Simulation summary

According to PBEsol, IrRhW2 in P4/mmm, no. 123 has an enthalpy of formation of -0.24 eV atom⁻¹.
At the HSE06 level, LaBiO4 in C2/c shows an optical absorption threshold at 10 per micron of 3.581 eV, an optical reflectance for 589 nm light of 13.49 %, a real part of the complex refractive index at 589 nm of 2.161, an optical constant k at λ = 589 nm of 0.000, a real part of the complex refractive index at 193 nm of 2.126 and an optical constant k at λ = 193 nm of 0.263.
At the r²SCAN level, a neutral N vacancy (V_N) (site 2 of 3) in C5Hf6N3Ta2 in Pm, no. 6 (32-atom cell, from the pure elements) shows a formation enthalpy of 2.33 eV.
At the r²SCAN+SOC level, the As2Au4Ba(100) surface in C2/m, no. 12 (12.0 Å film) shows a γ_surf of 0.64 J m-2.
At the r²SCAN level, Ag on the Mg site (Ag_Mg) in half-Heusler CuMgSb (12.5% Ag) shows an electronic density of states near the Fermi level (within about 0.4 eV) of 0.143 states/eV per atom.
According to PBEsol, Si substituting for Al (3-fold site) in La3Al2I2 in P-1 (1 in 8) has a substitution energy E_sub of -0.84 eV.
At the rVV10 level, a nanosheet of Ga4S2SeTe in Pm, no. 6 (1 layer) (remark: doubtful) shows an E_vac − E_VBM of 5.47 eV.
According to SOGGA, Zr substituting for Nb in TlNbOF4 in C2 (1 in 4) (remark: doubtful: it includes the strain energy of another functional's geometry) has a substitution energy E_sub of 0.61 eV.
At the HSE06 level, Co on the Pt site (Co_Pt) (site 1 of 3) in AlPt5 in Cmmm, no. 65 (1 in 30) shows an electronic density of states near the Fermi level (within about 0.4 eV) of 0.467 states/eV per atom, a near-EF spin polarization of -0.32 %, a total spin moment per cell of 5.762 μB and a maximum spin magnetic moment on a single atom of 2.439 μB.
At the PBEsol level, Si on the Ge site (Si_Ge) in copper germanium selenide (Cu2GeSe3) in P31m, no. 157 (1 in 6) shows an electronic density of states near the Fermi level (within about 0.4 eV) of 0.422 states/eV per atom.
According to HSE06, a neutral Rb vacancy (V_Rb) (8-fold site) in AlF6Rb3 in I4/m, no. 87 (30-atom cell) has a theoretical largest energy gap near the Fermi level of 8.292 eV, a theoretical HOMO-LUMO energy gap ΔEHL of 0.054 eV, a total spin moment per cell of 1 μB and a maximum spin magnetic moment on a single atom of 0.134 μB.
According to HSE06@PBE, the Cs2Te3(110) surface in Cmc21, no. 36 (6.9 Å film) has a theoretical direct gap Eg,dir of 1.865 eV.
According to HSE06, a neutral In antisite on the Bi site (In_Bi) (next to 8 Bi and 4 Ca) in Bi5Ca2In in I4/mmm, no. 139 (32-atom cell) has an electronic density of states near the Fermi level (within about 0.4 eV) of 0.418 states/eV per atom.
At the r²SCAN level, Be substituting for Cr in Cr in Im-3m (1 in 32) shows an electronic density of states near the Fermi level (within about 0.4 eV) of 0.631 states/eV per atom.
At the HSE06 level, AsIn2Na2P in P-1, no. 2 shows a mass density of 4.037 g/cc, a mean NN distance of 2.733 angstrom, an a of 5.578 angstrom, a length of lattice vector b of 8.124 angstrom, a lattice parameter c of 8.446 angstrom and an average distance between P and its 7 nearest neighbours of 2.868 angstrom.
At the r²SCAN level, Al on the Ge site (Al_Ge) (site 1 of 3) in Ge4IrPt3Sc2 in C222, no. 21 (1 in 12) shows an electronic density of states near the Fermi level (within about 0.4 eV) of 0.423 states/eV per atom.